Calculated properties

Formula, Case, Method, Remark, Result
amorphous Ga-Zn oxide (Ga:Zn = 5:1), "O atom (neighbours Ga at 1.84 Å (which has 4 O), Ga at 1.87 Å (4 O), Ga at 1.97 Å (5 O); 3.14 Å from the defect) at an O vacancy (charge +2; the missing O was bonded to 3 Ga; nearest metals Ga at 1.5 Å, Ga at 2.0 Å, Ga at 2.8 Å, Ga at 3.0 Å and Ga at 3.4 Å)", LAK on r²SCAN geometries, such values missed their lab check; a learned potential made the glass, quadrupole coupling C_Q of ¹⁷O 5.76 MHz; field-gradient asymmetry η 0.12
a-InGaZnO (In:Ga:Zn = 5:1:6), "O atom (bonded to 2 In and 2 Zn; 3.17 Å from the defect) at an O vacancy holding one H (charge -1; as H on metal; the missing O was bonded to 2 In and 2 Zn; nearest metals Zn at 2.0 Å, In at 2.0 Å, Zn at 2.2 Å, In at 2.4 Å and Zn at 3.1 Å)", r2SCAN, "such values missed their lab check; a learned potential made the glass; it may ionize in a larger cell; metals trap two of the electrons, and in HSE06 such forms are almost never as stable as charge +1", quadrupole coupling C_Q of ¹⁷O -2.21 MHz; field-gradient asymmetry η 0.32
a-InGaZnO (In:Ga:Zn = 2:1:2), "O atom (bonded to 1 In and 3 Zn at 1.91 to 2.06 Å), melt-quench model no. 6, without defects", HSE06 on r²SCAN geometries, such values missed their lab check; a learned potential made the glass, quadrupole coupling C_Q of ¹⁷O 3.01 MHz
non-crystalline In-Ga oxide of metal composition In:Ga = 2:1, "O atom (bonded to 1 In and 2 Ga; 3.22 Å from the defect) at an O vacancy holding one H (charge +1; as H on metal; the missing O was bonded to 2 In and 1 Ga; nearest metals Ga at 1.9 Å, In at 2.1 Å, In at 2.4 Å, Ga at 3.0 Å and In at 3.1 Å)", HSE06 on r²SCAN geometries, such values missed their lab check; a learned potential made the glass, quadrupole coupling C_Q of ¹⁷O 4.90 MHz